Computed values

formula	space group	system	functional	remark	result	experiment
ordered In0.5Ga0.5S	#156	-	r2SCAN	doubtful: it includes the strain energy of another functional's geometry	E_f -0.73 eV/atom	-
K2MnS2	Ibam	-	PBEsol	-	calculated energy band gap 0.72 eV	-
hollandite titanium dioxide	-	-	r2SCAN	-	conduction-band effective mass 1.63 m₀	TiO2 (anatase, I41/amd): electron mass = 1 m_e (approximate)
C10H10Br2CdN6O2	#2	-	LDA	-	calculated lowest direct band-gap energy E_dir 2.012 eV	-
strontium metaniobate (SrNb2O6)	#162	-2.4% (0001) biaxial strain, out-of-plane dimension fixed	HSE06	doubtful: two programs disagree under PBEsol	strain-induced change in total energy 21.35 meV atom⁻¹	-
C3H10Cl2N2O4	#2	-	r2SCAN+D3(BJ)	doubtful: it includes the strain energy of another functional's geometry	E_f -0.18 eV/atom	-
Y6IrO12	R-3	+4.5% uniaxial strain along [0001]	r2SCANh	-	highest spin moment of any atom 1.738 μB	-
Ti5CrMn6	#71	uniaxial [010] strain of -3%	BEEF-vdW	-	calculated energy band gap 0.00 eV	-
Ba2FePbO6	#225	external pressure of 9 GPa	PBEsol+U	not the ground state	net magnetization 0.40 Bohr magnetons per atom	-
Ag7Al	#69	-	SG4	doubtful: it includes the strain energy of another functional's geometry	E_f -0.04 eV/atom	-
Na2SrCdSb2	#115	-	DD-PBE0	-	calculated lowest direct band-gap energy E_dir 0.877 eV	-
K2GeI6	I4/m	-	MS-B86bl	-	E_f -0.75 eV/atom	-
Cd2Mg3Te5	I-4m2	-	PET-OMat-S (machine-learned potential)	-	mean atomic volume 35.2 Å³ per atom	-
cadmium hexafluorozirconate (CdZrF6)	#67	-	WC	-	conduction-band effective mass 0.66 m₀	-
Ta2CrGe3C6	P3m1	-	PBEsol	-	softest optical mode frequency at q = 0 (negative if unstable) 42.90 1/cm	-
Al6PAs2Sb3	Cm	-	r2SCAN	-	average nearest-neighbor distance at the 4-coordinate Al site 2.555 Å	-
NbNi2Al	#123	-	r2SCAN	-	E_f -0.45 eV/atom	-
MgPb3Sn2Se6	#156	uniaxial [11-20] strain of +1%	LDA	-	mean atomic volume 25.6 Å³ per atom	-
Ba2Cu2BiSbF2	P4mm	-	r2SCAN	-	mean atomic volume 23.3 Å³ per atom	-
magnesium titanate (MgTiO3)	#155	R32 atomic arrangement with 12% mixed pairs	LDA	doubtful: it includes the strain energy of another functional's geometry	ΔE relative to the R-3 ordered structure (25% unlike pairs) 185.8 meV atom⁻¹	-
AuAlSe2	R-3m	-	HSE06	-	calculated energy band gap 1.95 eV	-
Ba2SrZr3O9	Pmm2	-	SevenNet-0 (machine-learned potential)	-	softest optical mode frequency at q = 0 (negative if unstable) 43.63 1/cm	-
Co4Cu	#166	-	HSE06	doubtful: it includes the strain energy of another functional's geometry	E_f -0.01 eV/atom	-
Mg5Ni6Al	#71	-	PBEsol	without LO-TO splitting	highest-frequency Γ mode without LO–TO splitting 345 1/cm	-
Ti8AgPdZn2	I4/mmm	-0.5% uniaxial strain along [001]	PBEsol	-	mean atomic volume 15.9 Å³ per atom	-
Sc6S2Se2Te5	C2/m	-	LDA	-	calculated energy band gap 0.42 eV	-
Bi2OS2	P4/nmm	-0.75% biaxial strain in the (001) plane	r2SCAN+D3(BJ)	-	orientationally averaged effective hole mass (harmonic average) 0.205 m₀; strain-induced change in total energy 1.661 meV atom⁻¹; average in-plane stress (tensile positive) -1.516 GPa	-
HfVSi4C6	#8	-	r2SCAN	-	density of electronic states g(E) within roughly 0.4 eV on either side of the Fermi level 0.109 states/eV per atom; DOS spin polarization near EF 86.66 %; highest spin moment of any atom 0.990 μB	-
TiAl7	Fm-3m	-	HSE06	doubtful	G_VRH 31.97 GPa; E_VRH 86.46 GPa; second-order elastic constant C44 33.13 GPa; Hill-averaged Poisson ratio 0.352; aggregate compressional wave velocity VP 6.761 km s⁻¹; polycrystalline shear wave velocity 3.229 km s⁻¹	-
ordered Zr0.5Ti0.5WC2	#12	(001) in-plane biaxial strain of +0.8%	r2SCAN	-	calculated energy band gap 0.00 eV	-
ScBiO4	#65	-	LDA	-	orientationally averaged effective hole mass (harmonic average) 1.545 m₀; G_VRH 76.30 GPa; E_VRH 199.7 GPa; Hill-averaged Poisson ratio 0.309; aggregate compressional wave velocity VP 6.257 km s⁻¹	-
Hg3BiI3	#6	uniaxial [010] strain of -4.5%	PET-MAD-S 1.6 (machine-learned potential)	-	mean atomic volume 38.9 Å³ per atom	-